First-principles data

decomposition of surface-bound IrH(PF$_{3}$) to surface-bound Ir(PF$_{3}$) and hydrogen adatom on Ir(111) | harmonic transition-state theory on r2SCAN+rVV10//rev-vdW-DF2 (remark: the same calculation in rev-vdW-DF2 missed its lab check on barriers) | log10 of the forward rate constant in s⁻¹ (200 °C): 10.3 | log10 of the forward rate constant in s⁻¹ (300 °C): 10.8 | log10 of the forward rate constant in s⁻¹ (400 °C): 11.2 | log10 of the backward rate constant in s⁻¹ (300 °C, per site at unit coverages): 11.8
decomposition of surface-bound SiH$_{2}$Cl to surface-bound SiH$_{2}$ and chlorine adatom on Ni(111) | harmonic transition-state theory on optB88-vdW//rev-vdW-DF2 (remark: the same calculation in rev-vdW-DF2 missed its lab check on barriers) | log10 of the forward rate constant in s⁻¹ (200 °C): 9.5 | log10 of the forward rate constant in s⁻¹ (300 °C): 10.0 | log10 of the forward rate constant in s⁻¹ (400 °C): 10.3 | log10 of the backward rate constant in s⁻¹ (300 °C, per site at unit coverages): 8.1
decomposition of surface-bound CHCHCHCHCH to surface-bound CHCHCHCHC and hydrogen adatom on Ru(10-11) | harmonic transition-state theory on RPBE//rev-vdW-DF2 | log10 of the forward rate constant in s⁻¹ (200 °C): 10.6 | log10 of the forward rate constant in s⁻¹ (300 °C): 11.1 | log10 of the forward rate constant in s⁻¹ (400 °C): 11.4 | log10 of the backward rate constant in s⁻¹ (300 °C, per site at unit coverages): 5.1
surface reaction NH$_{2}$* + O* ⟶ NH* + OH* on the Mo(321) slab | harmonic transition-state theory on optB88-vdW//rev-vdW-DF2 (remark: the same calculation in rev-vdW-DF2 missed its lab check on barriers) | log10 of the forward rate constant in s⁻¹ (200 °C, per site at unit coverages): 2.2 | log10 of the forward rate constant in s⁻¹ (300 °C, per site at unit coverages): 4.0 | log10 of the forward rate constant in s⁻¹ (400 °C, per site at unit coverages): 5.3 | log10 of the backward rate constant in s⁻¹ (300 °C, per site at unit coverages): 7.0
SiBrCl(ads) → SiCl(ads) + Br(ads) on hexagonal MoSi$_{2}$(10-11) (Si termination) | harmonic transition-state theory on optB88-vdW//rev-vdW-DF2 (remark: the same calculation in rev-vdW-DF2 missed its lab check on barriers; the surface itself rearranges) | log10 of the forward rate constant in s⁻¹ (200 °C): 8.7 | log10 of the forward rate constant in s⁻¹ (300 °C): 9.4 | log10 of the forward rate constant in s⁻¹ (400 °C): 9.9 | log10 of the backward rate constant in s⁻¹ (300 °C, per site at unit coverages): 5.7
the reaction CH3C(CH)N* → CH2C(CH)N* + H* on Si-terminated CoSi2(111) | harmonic transition-state theory on rev-vdW-DF2 (remark: this method missed its lab check on barriers) | log10 of the forward rate constant in s⁻¹ (200 °C): 1.7 | log10 of the forward rate constant in s⁻¹ (300 °C): 3.6 | log10 of the forward rate constant in s⁻¹ (400 °C): 4.9 | log10 of the backward rate constant in s⁻¹ (300 °C, per site at unit coverages): 6.9
reaction NH* → H* + N* on N/Ti-terminated TiN(100) | harmonic transition-state theory on r2SCAN+rVV10//rev-vdW-DF2 (remark: the same calculation in rev-vdW-DF2 missed its lab check on barriers) | log10 of the forward rate constant in s⁻¹ (200 °C): -13.3 | log10 of the forward rate constant in s⁻¹ (300 °C): -8.8 | log10 of the forward rate constant in s⁻¹ (400 °C): -5.7 | log10 of the backward rate constant in s⁻¹ (300 °C, per site at unit coverages): 4.2
reaction Ti(CH3)Cl3* + SiH3* → Ti(CH3)Cl2* + SiH3Cl* on Si-terminated C49-TiSi2(021) (axes a < c < b) | harmonic transition-state theory on RPBE//rev-vdW-DF2 (remark: the barrier may be too low, as DFT didn't follow the whole path; DFT didn't follow the whole path) | log10 of the forward rate constant in s⁻¹ (200 °C, per site at unit coverages): -8.6 | log10 of the forward rate constant in s⁻¹ (300 °C, per site at unit coverages): -5.3 | log10 of the forward rate constant in s⁻¹ (400 °C, per site at unit coverages): -2.9